Relaxed structures from a DFT study of interstitial Ni at the P core of the perfect 60° dislocation in GaP (F-43m)

They can include metastable forms and reference structures, such as a clean host or a free molecule. Learned potentials proposed many of the starting structures, and made any amorphous part.

The defect in the dipole's cell (Ga288NiP288, charge +3), relaxed in r2SCAN:
577
Lattice="18.2202 -18.9769 -0.8794 21.7806 18.9769 0.4988 0 0 15.4207" pbc="T T T"
P 23.847 -0.409 -0.215
P 22.121 -3.557 0.009
Ga 17.638 -2.769 -0.012
Ga 24.339 -2.751 0.014
P 20.069 -6.716 0.148
Ga 22.287 -5.926 0.132
P 15.488 -3.607 0.091
P 19.848 -16.205 0.188
Ga 15.503 -15.427 0.238
Ga 22.129 -15.397 0.19
P 22.294 -13.028 0.22
Ga 17.866 -12.25 0.241
Ga 24.562 -12.259 0.246
P 17.909 -9.887 0.245
P 24.619 -9.867 0.222
Ga 20.123 -9.084 0.205
P 26.878 -6.638 0.198
Ga 15.65 -5.967 0.204
P 29.165 -3.288 0.18
P 15.655 -13.071 0.297
Ga 13.549 -9.191 0.338
Ga 26.872 -9.057 0.265
P 13.512 -6.876 0.328
Ga 29.133 -5.749 0.261
Ga 11.231 -3.045 0.308
P 11.333 -9.911 0.478
Ga 31.621 -2.632 0.47
Ga 9.12 -6.112 0.58
P 38.894 -0.418 0.632
P 6.896 -6.777 0.679
P 9.094 -3.798 0.688
P 32.249 -0.312 0.704
Ga 34.559 0.422 0.662
Ga 4.951 -2.752 0.82
Ni 11.63 -0.792 0.84
P 35.06 2.755 0.8
Ga 33.119 6.754 0.918
P 5.495 -0.42 0.988
Ga 1.169 0.427 1.009
Ga 30.904 3.805 0.96
P 30.893 6.1 1.019
Ga 7.802 0.357 1.056
P 8.48 2.655 1.107
P 28.747 3.002 1.118
Ga 28.673 9.88 1.115
P 10.879 5.804 1.239
Ga 26.5 6.808 1.195
P 13.133 9.103 1.244
P 26.465 9.134 1.211
Ga 10.896 3.366 1.289
P 24.338 5.953 1.31
Ga 13.132 6.687 1.302
P 19.872 9.082 1.333
Ga 15.393 9.89 1.312
Ga 22.088 9.884 1.305
P 22.141 12.247 1.331
P 15.452 12.279 1.313
Ga 24.353 13.062 1.288
P 15.609 2.734 1.431
Ga 24.466 3.603 1.371
P 17.693 5.918 1.371
Ga 19.913 6.715 1.363
Ga 17.724 13.041 1.352
P 17.918 15.409 1.41
P 24.513 15.424 1.362
Ga 20.202 16.215 1.415
P 22.314 2.756 1.462
Ga 17.838 3.546 1.455
P 13.78 -0.55 1.615
Ga 15.966 0.365 1.568
P 20.523 -0.416 1.693
P 27.155 -0.337 1.71
Ga 22.696 0.411 1.674
P 18.761 -3.566 1.942
Ga 20.951 -2.764 1.908
P 25.572 -3.506 1.984
Ga 14.37 -2.856 2.015
Ga 27.828 -2.651 2.037
Ga 29.068 0.868 1.966
Ga 18.781 -15.402 2.123
Ga 21.189 -12.236 2.147
P 21.242 -9.866 2.136
Ga 23.481 -9.079 2.139
P 16.752 -6.742 2.136
P 23.447 -6.699 2.076
Ga 18.942 -5.929 2.069
Ga 25.684 -5.888 2.102
P 16.54 -16.236 2.156
P 18.951 -13.039 2.164
Ga 14.603 -12.262 2.239
P 27.995 -9.898 2.212
Ga 16.814 -9.099 2.177
P 30.266 -6.605 2.219
P 12.329 -3.9 2.194
P 14.626 -9.926 2.27
Ga 12.422 -6.184 2.276
Ga 10.218 -9.172 2.422
Ga 32.557 -5.878 2.356
P 32.714 -3.492 2.405
P 10.205 -6.863 2.477
Ga 35.061 -2.751 2.463
Ga 5.832 -5.987 2.627
P 35.575 -0.415 2.58
Ga 37.861 0.399 2.568
P 5.887 -3.647 2.723
Ga 8.075 -2.986 2.653
Ga 31.36 0.688 2.672
Ga 34.098 3.638 2.745
P 34.176 5.965 2.827
P 10.791 -0.963 2.856
P 2.226 -0.395 2.925
Ga 4.517 0.424 2.948
P 31.897 2.96 2.86
P 8.645 -0.701 2.966
P 5.01 2.762 2.991
Ga 7.352 3.497 3.037
Ga 29.801 6.828 2.968
P 29.769 9.136 3.022
Ga 27.65 3.76 3.066
P 7.463 5.888 3.059
P 27.606 6.07 3.107
Ga 9.742 6.656 3.141
P 14.306 5.907 3.248
Ga 23.229 6.737 3.241
P 16.521 9.09 3.246
P 23.183 9.091 3.225
Ga 12.009 9.942 3.152
Ga 25.375 9.905 3.153
P 25.405 12.247 3.199
P 12.165 2.661 3.271
P 25.57 2.805 3.304
Ga 14.423 3.526 3.331
P 21.037 5.924 3.295
Ga 16.55 6.711 3.285
Ga 18.762 9.875 3.261
P 18.826 12.245 3.276
Ga 21.065 13.045 3.269
P 21.263 15.409 3.333
Ga 23.506 16.243 3.313
P 18.996 2.753 3.405
Ga 21.189 3.563 3.375
Ga 12.648 0.343 3.507
P 17.154 -0.423 3.561
P 23.844 -0.409 3.64
Ga 19.345 0.398 3.571
Ga 25.978 0.482 3.592
Ga 17.623 -2.761 3.846
P 22.119 -3.556 3.865
Ga 24.338 -2.751 3.869
P 19.854 -16.206 4.041
Ga 22.137 -15.402 4.042
P 20.069 -6.715 4.004
Ga 22.286 -5.925 3.987
P 15.48 -3.618 3.955
P 29.165 -3.289 4.035
Ga 11.186 -3.025 4.029
Ga 15.501 -15.427 4.093
P 22.297 -13.032 4.073
Ga 24.566 -12.266 4.101
Ga 17.865 -12.248 4.096
P 17.909 -9.886 4.101
P 24.621 -9.872 4.076
Ga 20.123 -9.082 4.06
Ga 26.873 -9.06 4.12
P 26.879 -6.64 4.054
Ga 15.646 -5.97 4.068
Ga 29.133 -5.75 4.116
P 15.655 -13.071 4.155
Ga 13.538 -9.164 4.215
P 13.494 -6.842 4.22
P 11.328 -9.899 4.329
Ga 31.619 -2.633 4.325
Ga 9.111 -6.118 4.428
P 6.89 -6.776 4.533
P 9.083 -3.809 4.536
P 38.905 -0.419 4.483
Ga 34.555 0.422 4.514
P 32.246 -0.312 4.558
Ga 4.991 -2.743 4.691
P 35.059 2.755 4.655
Ga 30.905 3.809 4.815
Ga 33.117 6.764 4.772
P 5.585 -0.419 4.869
Ga 1.185 0.425 4.857
P 30.894 6.104 4.874
Ga 7.931 0.348 4.952
P 8.499 2.667 4.979
P 28.747 3.005 4.973
Ga 28.67 9.882 4.97
Ga 10.911 3.388 5.149
P 10.879 5.814 5.095
Ga 26.499 6.809 5.051
P 13.134 9.1 5.099
P 26.464 9.135 5.066
Ga 24.366 13.07 5.145
Ga 24.464 3.603 5.226
P 17.697 5.926 5.226
P 24.337 5.953 5.165
Ga 13.133 6.684 5.156
Ga 19.917 6.721 5.218
P 19.877 9.087 5.188
Ga 15.392 9.888 5.166
Ga 22.093 9.889 5.16
P 15.453 12.278 5.168
P 22.151 12.253 5.186
Ga 17.724 13.04 5.206
P 24.543 15.431 5.224
P 15.625 2.747 5.29
P 22.312 2.757 5.317
Ga 17.846 3.559 5.31
P 17.921 15.409 5.265
Ga 20.206 16.215 5.27
P 13.848 -0.485 5.458
P 20.507 -0.415 5.54
Ga 16.013 0.393 5.459
Ga 22.685 0.41 5.524
P 27.158 -0.336 5.562
P 18.756 -3.564 5.795
P 25.573 -3.504 5.838
Ga 14.341 -2.81 5.84
Ga 20.946 -2.761 5.763
Ga 29.07 0.87 5.82
P 23.448 -6.698 5.929
Ga 18.941 -5.927 5.923
Ga 27.829 -2.65 5.891
P 16.54 -16.237 6.007
Ga 18.78 -15.4 5.971
P 18.952 -13.037 6.016
Ga 21.188 -12.234 5.998
P 21.243 -9.865 5.989
Ga 16.815 -9.098 6.035
Ga 23.482 -9.078 5.991
P 16.752 -6.743 5.995
Ga 25.684 -5.886 5.956
P 12.228 -3.685 6.035
Ga 14.602 -12.261 6.095
P 14.627 -9.925 6.126
P 27.995 -9.9 6.068
P 30.266 -6.607 6.073
Ga 12.366 -6.023 6.117
Ga 32.556 -5.88 6.21
Ga 10.227 -9.155 6.275
P 10.199 -6.842 6.333
P 32.713 -3.493 6.258
Ga 35.058 -2.751 6.315
P 35.571 -0.416 6.429
Ga 37.855 0.399 6.411
Ga 5.849 -5.967 6.488
Ga 8.153 -2.96 6.535
Ga 31.361 0.69 6.528
P 5.945 -3.624 6.592
Ga 34.097 3.64 6.599
P 31.897 2.962 6.714
P 34.175 5.968 6.68
P 2.236 -0.394 6.774
Ga 4.535 0.421 6.796
P 5.011 2.762 6.848
Ga 29.805 6.837 6.822
P 8.807 -0.699 6.907
Ga 7.351 3.494 6.901
Ga 27.652 3.764 6.921
P 7.463 5.886 6.918
P 29.775 9.147 6.877
P 27.609 6.075 6.962
Ga 9.743 6.653 7.001
Ga 12.008 9.939 7.007
Ga 25.381 9.913 7.009
P 12.176 2.643 7.104
P 14.307 5.906 7.105
P 21.039 5.928 7.15
Ga 16.549 6.712 7.141
Ga 23.232 6.742 7.096
P 16.522 9.091 7.101
P 23.188 9.097 7.08
Ga 18.763 9.876 7.116
P 18.828 12.246 7.13
P 25.419 12.257 7.056
Ga 21.069 13.046 7.123
P 25.572 2.808 7.158
Ga 14.419 3.524 7.181
Ga 21.192 3.567 7.231
P 21.269 15.41 7.187
Ga 23.515 16.244 7.166
Ga 12.652 0.293 7.291
P 19 2.757 7.26
P 17.173 -0.415 7.437
Ga 19.36 0.403 7.435
Ga 25.98 0.483 7.443
P 23.847 -0.408 7.487
P 22.12 -3.556 7.716
Ga 17.615 -2.758 7.695
Ga 24.338 -2.75 7.722
Ga 22.288 -5.925 7.84
P 15.457 -3.594 7.788
P 19.848 -16.204 7.89
Ga 15.503 -15.429 7.946
Ga 22.128 -15.393 7.89
P 22.293 -13.025 7.925
P 24.62 -9.866 7.929
Ga 20.125 -9.082 7.914
P 20.07 -6.715 7.857
P 26.879 -6.636 7.907
Ga 15.636 -5.951 7.913
P 29.165 -3.287 7.89
P 15.657 -13.073 8.007
Ga 24.561 -12.258 7.951
Ga 17.867 -12.249 7.951
P 17.911 -9.887 7.956
Ga 13.527 -9.13 8.047
Ga 26.872 -9.054 7.972
P 13.469 -6.794 8.03
Ga 29.133 -5.748 7.97
Ga 11.201 -2.964 8.029
P 10.712 -0.69 8.018
P 11.329 -9.896 8.181
Ga 31.62 -2.632 8.179
Ga 9.105 -6.133 8.294
P 38.889 -0.42 8.327
P 6.886 -6.783 8.394
P 9.107 -3.838 8.42
P 32.249 -0.311 8.413
Ga 34.558 0.423 8.368
Ga 4.99 -2.745 8.546
P 35.06 2.756 8.508
Ga 33.12 6.766 8.624
P 5.541 -0.423 8.747
Ga 1.159 0.429 8.689
Ga 30.906 3.81 8.67
P 30.896 6.106 8.727
Ga 7.885 0.337 8.811
P 8.489 2.655 8.845
P 28.748 3.005 8.828
Ga 28.67 9.877 8.826
P 10.879 5.795 8.948
Ga 26.5 6.808 8.906
P 26.464 9.134 8.922
Ga 10.903 3.351 8.977
P 24.339 5.954 9.019
Ga 13.127 6.679 9.008
P 13.133 9.097 8.954
P 19.876 9.086 9.043
Ga 15.391 9.887 9.02
Ga 22.093 9.889 9.015
P 15.451 12.276 9.022
P 22.151 12.252 9.041
Ga 24.366 13.067 8.999
P 15.622 2.74 9.146
Ga 24.468 3.604 9.08
P 17.696 5.924 9.081
Ga 19.916 6.72 9.072
Ga 17.722 13.039 9.059
P 17.915 15.408 9.116
P 24.544 15.427 9.078
Ga 20.198 16.213 9.117
P 22.317 2.758 9.171
Ga 17.845 3.556 9.166
P 13.841 -0.496 9.31
Ga 16.013 0.386 9.333
P 20.532 -0.414 9.391
P 27.157 -0.335 9.417
Ga 22.702 0.411 9.377
P 18.756 -3.565 9.642
Ga 20.949 -2.762 9.614
P 25.573 -3.504 9.693
Ga 14.361 -2.81 9.711
Ga 27.829 -2.65 9.746
Ga 29.071 0.869 9.674
Ga 18.781 -15.403 9.826
P 21.244 -9.865 9.844
Ga 23.482 -9.077 9.846
P 16.748 -6.735 9.838
P 23.448 -6.697 9.784
Ga 18.94 -5.927 9.773
Ga 25.685 -5.886 9.812
P 16.541 -16.24 9.861
P 18.953 -13.04 9.871
Ga 14.601 -12.254 9.939
Ga 21.189 -12.235 9.854
P 27.993 -9.894 9.918
Ga 16.812 -9.093 9.884
P 30.265 -6.604 9.928
P 12.278 -3.76 9.93
P 14.621 -9.913 9.958
Ga 12.383 -6.083 9.984
Ga 10.228 -9.173 10.133
Ga 32.556 -5.878 10.064
P 32.713 -3.492 10.113
P 10.202 -6.865 10.191
Ga 35.058 -2.751 10.169
Ga 5.848 -5.971 10.346
P 35.573 -0.416 10.284
Ga 37.858 0.397 10.267
P 5.946 -3.626 10.45
Ga 8.161 -2.976 10.403
Ga 31.363 0.69 10.382
Ga 34.099 3.641 10.453
P 34.175 5.97 10.533
P 2.169 -0.392 10.616
Ga 4.429 0.44 10.614
P 31.898 2.963 10.568
P 4.99 2.767 10.695
Ga 7.334 3.509 10.748
Ga 29.804 6.83 10.677
P 29.773 9.138 10.732
Ga 27.652 3.761 10.777
P 7.455 5.897 10.767
P 27.608 6.071 10.817
Ga 9.736 6.662 10.839
P 8.784 -0.706 10.853
P 23.188 9.098 10.935
Ga 12.007 9.942 10.859
Ga 25.381 9.912 10.865
P 25.417 12.257 10.912
P 12.159 2.638 10.963
P 25.571 2.806 11.014
Ga 14.423 3.521 11.036
P 14.303 5.902 10.958
P 21.042 5.931 11.003
Ga 16.548 6.71 10.995
Ga 23.234 6.743 10.95
P 16.519 9.089 10.956
Ga 18.761 9.874 10.97
P 18.823 12.244 10.984
Ga 21.062 13.043 10.975
P 21.253 15.407 11.036
Ga 23.492 16.24 11.008
P 19.01 2.759 11.113
Ga 21.199 3.571 11.084
Ga 12.699 0.322 11.175
P 17.223 -0.417 11.276
P 23.847 -0.408 11.348
Ga 19.396 0.408 11.284
Ga 25.981 0.482 11.301
P 15.482 -3.596 11.65
P 22.12 -3.557 11.571
Ga 17.638 -2.762 11.554
Ga 24.339 -2.75 11.577
P 19.845 -16.205 11.75
Ga 22.125 -15.394 11.748
P 20.069 -6.716 11.709
Ga 22.287 -5.925 11.695
P 29.165 -3.287 11.745
Ga 15.504 -15.429 11.798
P 22.293 -13.026 11.783
Ga 24.561 -12.256 11.808
Ga 17.866 -12.25 11.804
P 17.909 -9.887 11.806
P 24.619 -9.865 11.786
Ga 20.124 -9.083 11.768
Ga 26.873 -9.058 11.829
P 26.879 -6.638 11.764
Ga 15.647 -5.957 11.769
Ga 29.133 -5.748 11.826
P 15.656 -13.072 11.853
Ga 13.539 -9.16 11.902
P 13.494 -6.834 11.889
Ga 11.23 -3.137 11.915
P 11.332 -9.902 12.041
Ga 31.621 -2.632 12.035
P 10.765 -0.828 11.951
P 6.877 -6.801 12.25
Ga 9.103 -6.176 12.153
P 38.885 -0.42 12.191
Ga 34.56 0.422 12.224
P 9.09 -3.883 12.282
P 32.25 -0.311 12.267
Ga 4.951 -2.756 12.382
P 35.061 2.756 12.363
P 5.402 -0.41 12.544
Ga 30.906 3.808 12.526
Ga 33.12 6.761 12.482
Ga 1.153 0.43 12.56
Ga 7.652 0.366 12.603
P 30.895 6.103 12.584
P 8.445 2.649 12.684
P 28.748 3.003 12.684
Ga 28.665 9.861 12.681
Ga 10.874 3.396 12.811
P 10.867 5.821 12.791
Ga 26.497 6.801 12.76
P 13.132 9.103 12.807
P 26.458 9.125 12.778
Ga 24.465 3.601 12.936
P 17.702 5.932 12.935
P 24.335 5.95 12.875
Ga 13.129 6.688 12.858
Ga 19.921 6.724 12.926
P 19.876 9.088 12.898
Ga 15.392 9.889 12.874
Ga 22.091 9.888 12.869
P 22.143 12.25 12.895
P 15.451 12.278 12.877
Ga 17.722 13.04 12.915
Ga 24.355 13.063 12.851
P 24.513 15.423 12.924
P 15.64 2.754 12.998
P 22.314 2.756 13.028
Ga 17.86 3.568 13.017
P 17.914 15.408 12.973
Ga 20.196 16.214 12.975
P 13.955 -0.478 13.108
Ga 16.105 0.408 13.162
Ga 22.699 0.41 13.238
P 20.527 -0.415 13.257
P 27.157 -0.336 13.275
P 18.766 -3.57 13.502
P 25.572 -3.505 13.548
Ga 20.955 -2.763 13.472
Ga 29.071 0.869 13.53
P 23.446 -6.698 13.64
Ga 18.945 -5.932 13.63
Ga 14.378 -2.823 13.571
Ga 27.829 -2.65 13.602
P 16.539 -16.235 13.719
Ga 18.78 -15.402 13.686
P 18.951 -13.039 13.728
Ga 21.188 -12.235 13.711
P 21.241 -9.865 13.7
Ga 16.816 -9.101 13.739
Ga 23.48 -9.078 13.703
P 16.754 -6.743 13.695
Ga 25.684 -5.887 13.667
Ga 14.606 -12.27 13.794
P 14.631 -9.936 13.814
P 27.994 -9.899 13.778
P 30.266 -6.605 13.784
Ga 12.412 -6.137 13.845
P 12.326 -3.824 13.814
Ga 32.556 -5.879 13.92
Ga 10.229 -9.177 13.996
P 32.714 -3.492 13.97
Ga 35.06 -2.751 14.028
P 10.213 -6.868 14.054
P 35.573 -0.415 14.144
Ga 37.858 0.4 14.131
Ga 5.82 -6.005 14.197
Ga 8.06 -3.026 14.22
Ga 31.363 0.688 14.237
P 5.867 -3.669 14.289
P 10.602 -0.76 14.336
Ga 34.099 3.637 14.309
P 31.898 2.96 14.424
P 34.176 5.964 14.39
P 8.466 -0.713 14.491
P 2.18 -0.393 14.486
Ga 4.446 0.439 14.504
Ga 29.803 6.829 14.534
P 4.992 2.768 14.556
Ga 7.333 3.51 14.6
Ga 27.651 3.761 14.632
P 7.455 5.896 14.626
P 29.774 9.137 14.589
P 27.607 6.071 14.672
Ga 9.737 6.654 14.707
Ga 12.007 9.941 14.716
Ga 25.37 9.898 14.72
Ga 12.766 0.542 14.792
P 12.185 2.791 14.789
P 14.321 5.946 14.812
Ga 23.228 6.736 14.807
P 16.527 9.103 14.812
P 23.178 9.088 14.791
Ga 18.767 9.881 14.826
P 18.825 12.249 14.841
P 25.394 12.237 14.766
Ga 21.063 13.046 14.832
P 25.571 2.805 14.87
Ga 14.466 3.583 14.888
Ga 21.193 3.566 14.942
P 21.036 5.925 14.86
Ga 16.565 6.731 14.851
P 21.252 15.409 14.895
Ga 23.49 16.241 14.869
P 19.002 2.755 14.971
P 17.2 -0.425 15.144
Ga 19.379 0.405 15.152
Ga 25.98 0.481 15.158
